Calculated properties

## AgBa2Sb (Fm-3m, no. 225), (110) facet, 14.8 Å film
PBE+D3(BJ) results
surface energy: 0.74 J/m2

## scheelite ZrGeO4
PBEsol results
mean electronic relative permittivity: 4.943

## hexagonal MnCoGe (P63/mmc), (11-20) surface, 6.1 Å film
PBE results
density of states within about 0.2 eV of the Fermi level: 0.895 states/eV per atom
spin polarisation near the Fermi level: -27.52 %
largest spin moment on one atom: 3.062 μB

## Ge5Si7 (P3m1, no. 156), Ga substituting for Si (Ga_{Si}) (site 6 of 7), 1 in 21
revPBE results
remark: doubtful
net spin moment of the cell: 0.000 μB
largest spin moment on one atom: 0.000 μB

## InSc2N3 (I4/mmm, no. 139), (110) facet, 4.6 Å film
LDA results
ionization energy: 4.23 eV

## Hf3TiN4 (Pm-3m)
PBE results
volume: 11.2 Å³/atom

## SnPbI4 (R-3m, no. 166)
PET-OMat-S+D3(BJ) (machine-learned potential) results
bulk modulus: 13 GPa

## ordered HfSe1.5S0.5 (P-3m1, no. 164)
MACE-MPA-0+D3(BJ) (machine-learned potential) results
bulk modulus: 38 GPa

## Al8Se5S3 (Pm), Ge substituting for Al (site 7 of 8), 1 in 16
PBE+D3(BJ) results
substitution energy: 1.57 eV

## PtNiGeSi (Pmn21), (100) surface, 7.1 Å film
SevenNet-l3i5 (machine-learned potential) results
surface energy: 1.25 J/m2

## Zr3TiN2 (Amm2), (010) surface, 3.8 Å film
PBE results
density of states within about 0.2 eV of the Fermi level: 0.915 states/eV per atom

## Ti2IrCo2Al (Amm2), (010) surface, 3.8 Å film
PBEsol results
density of states within about 0.2 eV of the Fermi level: 0.732 states/eV per atom

## ordered SnS1.75Se0.25 (P3m1, no. 156), P substituting for S (P_{S}) (site 3 of 7), 1 in 21
r2SCAN+D3(BJ) results
net spin moment of the cell: 1 μB
largest spin moment on one atom: 0.303 μB

## AlIn3O6 (R3)
LDA results
mean electron mass: 0.19 m_e

## Ga2CuAgSe4 (I-4, no. 82), neutral O interstitial (O_{i}), 32-atom cell, from the pure elements
PBEsol results
defect formation energy: -0.46 eV

## WTaC2 (C2/m, no. 12), (010) facet, 6.2 Å film
PBEsol results
density of states within about 0.2 eV of the Fermi level: 0.523 states/eV per atom

## PdPtS4 (P2/m, no. 10), 2D form, 1 layer
LDA results
electron affinity: 5.41 eV

## InGaP2 (Cm)
PBEsol results
lattice constant a: 6.915 Å
lattice constant b: 12.02 Å
lattice constant c: 6.902 Å
β of the conventional cell: 109.1 °

## Mo5Ti (P4/mmm, no. 123), (101) facet, 6.0 Å film
LDA results
density of states within about 0.2 eV of the Fermi level: 1.139 states/eV per atom

## Ta2Nb2AsP3 (Cm)
LDA results
remark: doubtful: it includes the strain energy of another functional's geometry
energy of formation: -0.96 eV/atom

## Al2GaAs3 (P3m1, no. 156), neutral antisite As on the Al sublattice (As_{Al}) (site 2 of 2), 24-atom cell, from the pure elements
LDA results
defect formation energy: 2.26 eV

## ordered ZrS1.5Te0.5 (P3m1, no. 156), P substituting for S (P_{S}) (site 1 of 3), under +3% of biaxial strain in the (0001) plane (on the ordered crystal's own axes), 8.33% P
LDA results
density of states within about 0.4 eV of the Fermi level: 0.417 states/eV per atom

## NbTaCN (P3m1, no. 156), neutral antisite Ta on the Nb sublattice (Ta_{Nb}), 36-atom cell
PBE results
density of states within about 0.4 eV of the Fermi level: 0.549 states/eV per atom

## FeCrAs (P4/nmm, no. 129), (100) facet, 7.1 Å film
PBEsol results
remark: doubtful
mean distance to the nearest neighbour: 2.371 Å
distance between the film's outermost nuclei: 5.697 Å
shortest distance between two atoms: 2.346 Å

## ordered PbS0.5Te0.5 (R-3m, no. 166), neutral antisite S on the Te sublattice (S_{Te}), 28-atom cell
r2SCAN results
calculated widest gap near the Fermi level: 0.978 eV
calculated gap between filled and empty levels: 0.978 eV

## Ti2GeO6 (C2, no. 5)
PBEsol results
remark: doubtful
hole mass (harmonic mean over directions): 2.723 m_e

## ordered Sb2S1.5Te1.5 (Cm, no. 8), 2D form, 2 layers
PBE+D3(BJ) results
remark: doubtful
electron affinity: 5.32 eV

## B2 AlRu, neutral antisite Al on the Ru sublattice (Al_{Ru}), 32-atom cell, Al-rich
PET-OMAD-S (machine-learned potential) results
defect formation energy: -1.21 eV

## HfTi3O8 (Cmmm), neutral O vacancy (site 3 of 3), 24-atom cell
PBEsol results
remark: doubtful: the moment doesn't fit the electron count, so bands are partly filled on this k-mesh
net spin moment of the cell: 0.616 μB
largest spin moment on one atom: 0.183 μB

## ordered NiGe0.5Si0.5 (P2_1/m, no. 11)
PBE results
mean distance from Ni to its 10 nearest neighbours: 2.543 Å

## ordered AlP0.5Sb0.5 (P3m1, no. 156), (11-20) facet, 6.1 Å film
HSE06@PBE results
calculated band gap: 1.20 eV

## ordered Ge0.5SiSn0.5C (P3m1, no. 156), neutral antisite Si on the Ge sublattice (Si_{Ge}) (site 2 of 2), 36-atom cell
PBE results
density of states within about 0.4 eV of the Fermi level: 0.114 states/eV per atom